revTPSS gives Mg$_{2}$PtY (space group No. 63) a volume of 21.6 Å³/atom.